formula & space group & method & heat of formation [eV per atom] \\
\hline
SnAg$_2$BaSe$_3$Te & P1, #1 & SevenNet-0 (machine-learned potential) & -0.72 \\